Simulation summary

Sn7Ge6PbSi2 in Pm
functional: DFT-r2SCAN
mean nearest-neighbour (NN) distance of silicon for a coordination number of 4: 2.557 angstrom
mean nearest-neighbour (NN) distance of lead for a coordination number of 4: 2.716 angstrom

Si2GeP4 in No. 74
functional: DFT-r2SCAN
mean nearest-neighbour (NN) distance of silicon for a coordination number of 4: 2.337 angstrom

Sn5GeSi2C2 in No. 8
functional: DFT-r2SCAN
mean nearest-neighbour (NN) distance of silicon for a coordination number of 4: 2.560 angstrom
mean nearest-neighbour (NN) distance of carbon for a coordination number of 4: 2.240 angstrom

K2In2SiGe3O12 in No. 1
functional: DFT-r2SCAN
mean nearest-neighbour (NN) distance of silicon for a coordination number of 4: 1.642 angstrom